Task: estimate the r2SCAN-D4//ωB97X-D3(BJ) result for gaseous AlH(OH)2 (name: hydridodihydroxoaluminium) (remark: not checked against measurements; the ion is at best metastable).
Answer: electron affinity E(optimized neutral) − E(optimized anion) 0.11 eV and anion VDE 0.93 eV

Task: estimate the B2GP-PLYP-D3(BJ)//ωB97X-D3(BJ) result for gaseous Cu(acac)(CO) (name: (acetylacetonato)(carbonyl)copper) (remark: not checked against measurements; the ion is at best metastable).
Answer: electron affinity E(optimized neutral) − E(optimized anion) -0.24 eV and anion VDE 0.21 eV

Task: estimate the PBE0-D3(BJ)//ωB97X-D3(BJ) result for gaseous SiMeEt (name: ethyl(methyl)silicon) (remark: this method's mean absolute error is over its lab check's limit).
Answer: electron affinity E(optimized neutral) − E(optimized anion) 0.60 eV

Task: estimate the PBE0-D3(BJ)//ωB97X-D3(BJ) result for gaseous AlMe3 (name: trimethylaluminium (TMA)) (remark: not checked against measurements; the ion is at best metastable).
Answer: electron affinity E(optimized neutral) − E(optimized anion) 0.00 eV and anion VDE 0.68 eV

Q: What does ωB97M-V//ωB97X-D3(BJ) give for gaseous PH2(SiH3) (name: (silyl)phosphine) (remark: not checked against measurements; the ion is at best metastable)?
A: The electron affinity E(optimized neutral) − E(optimized anion) is -0.62 eV and the anion VDE is 0.62 eV.

Q: What does ωB97M-V//ωB97X-D3(BJ) give for gaseous In(nPr) (name: propylindium) (remark: not checked against measurements)?
A: The electron affinity E(optimized neutral) − E(optimized anion) is 0.17 eV.

Q: What does ωB97M-V//ωB97X-D3(BJ) give for gaseous TaCl4(NHMe2) (name: tetrachloro(dimethylamine)tantalum) (remark: not checked against measurements)?
A: The electron affinity E(optimized neutral) − E(optimized anion) is 1.58 eV.

Q: What does ωB97M-V//ωB97X-D3(BJ) give for gaseous Ru(C2Me2)(CO)2 (name: (2-butyne)dicarbonylruthenium) (remark: not checked against measurements)?
A: The electron affinity E(optimized neutral) − E(optimized anion) is 1.37 eV.

Task: estimate the PBE0-D3(BJ)//ωB97X-D3(BJ) result for gaseous Si(SiH3)Cl3 (name: trichloro(silyl)silane) (remark: not checked against measurements).
Answer: electron affinity E(optimized neutral) − E(optimized anion) 0.70 eV and anion VDE 2.82 eV

Task: estimate the B2GP-PLYP-D3(BJ)//ωB97X-D3(BJ) result for gaseous GaMe2(iPr) (name: isopropyldimethylgallium) (remark: not checked against measurements; the ion is at best metastable).
Answer: electron affinity E(optimized neutral) − E(optimized anion) -0.06 eV and anion VDE 0.68 eV

Task: estimate the PBE0-D3(BJ)//ωB97X-D3(BJ) result for gaseous SiN (name: silicon mononitride) (remark: this method's mean absolute error is over its lab check's limit).
Answer: electron affinity E(optimized neutral) − E(optimized anion) 2.76 eV

Task: estimate the r2SCAN-D4//ωB97X-D3(BJ) result for gaseous hfac (name: the neutral radical of the hexafluoroacetylacetonato ligand) (remark: this method's mean absolute error is over its lab check's limit).
Answer: electron affinity E(optimized neutral) − E(optimized anion) 4.02 eV

Q: What does PBE0-D3(BJ)//ωB97X-D3(BJ) give for gaseous SiMe2 (name: dimethylsilicon) (remark: this method's mean absolute error is over its lab check's limit)?
A: The electron affinity E(optimized neutral) − E(optimized anion) is 0.55 eV.

Task: estimate the ωB97M-V//ωB97X-D3(BJ) result for gaseous W(C2H4)(CO)5 (name: pentacarbonyl(ethylene)tungsten) (remark: not checked against measurements; the ion is at best metastable).
Answer: electron affinity E(optimized neutral) − E(optimized anion) 0.29 eV and anion VDE 0.89 eV

Q: What does r2SCAN-D4//ωB97X-D3(BJ) give for gaseous SiHClBrI (name: bromochloroiodosilane) (remark: not checked against measurements)?
A: The electron affinity E(optimized neutral) − E(optimized anion) is 1.29 eV and the anion VDE is 2.70 eV.

Q: What does PBE0-D3(BJ)//ωB97X-D3(BJ) give for gaseous TaMe2 (name: dimethyltantalum) (remark: not checked against measurements; a ground state's spin is unsure)?
A: The electron affinity E(optimized neutral) − E(optimized anion) is 0.44 eV and the anion VDE is 0.57 eV.

Q: What does B2GP-PLYP-D3(BJ)//ωB97X-D3(BJ) give for gaseous InMe3(SMe2) (name: (dimethyl sulfide)trimethylindium) (remark: not checked against measurements; the ion is at best metastable; a dipole-bound anion wouldn't show in this basis)?
A: The adiabatic EA (anion relaxes to weakly associated fragments) is -0.17 eV.

Task: estimate the B2GP-PLYP-D3(BJ)//ωB97X-D3(BJ) result for gaseous C6H5I (name: iodobenzene) (remark: not checked against measurements).
Answer: electron affinity E(optimized neutral) − E(optimized anion) 0.36 eV and anion VDE 1.92 eV

Task: estimate the ωB97M-V//ωB97X-D3(BJ) result for gaseous BCl2(OSiH3) (name: dichloro(siloxy)borane) (remark: not checked against measurements; the ion is at best metastable).
Answer: electron affinity E(optimized neutral) − E(optimized anion) -0.09 eV and anion VDE 1.58 eV

Task: estimate the ωB97M-V//ωB97X-D3(BJ) result for gaseous Sb (name: antimony atom) (remark: not checked against measurements).
Answer: electron affinity E(optimized neutral) − E(optimized anion) 1.07 eV

Task: estimate the B2GP-PLYP-D3(BJ)//ωB97X-D3(BJ) result for gaseous ZrCp(NH2) (name: amido(cyclopentadienyl)zirconium) (remark: not checked against measurements; a ground state's spin is unsure; spin-contaminated).
Answer: electron affinity E(optimized neutral) − E(optimized anion) 0.22 eV and anion VDE 0.21 eV

Q: What does r2SCAN-D4//ωB97X-D3(BJ) give for gaseous B(SH)3 (name: tris(sulfanyl)borane) (remark: not checked against measurements; the ion is at best metastable)?
A: The electron affinity E(optimized neutral) − E(optimized anion) is 0.06 eV and the anion VDE is 1.08 eV.

Task: estimate the ωB97M-V//ωB97X-D3(BJ) result for gaseous Rh(C4H6) (name: (butadiene)rhodium) (remark: not checked against measurements; a ground state's spin is unsure).
Answer: electron affinity E(optimized neutral) − E(optimized anion) 0.39 eV and anion VDE 0.67 eV

Task: estimate the ωB97M-V//ωB97X-D3(BJ) result for gaseous SiH2(StBu) (name: (tert-butanethiolato)dihydridosilicon) (remark: not checked against measurements).
Answer: electron affinity E(optimized neutral) − E(optimized anion) 1.78 eV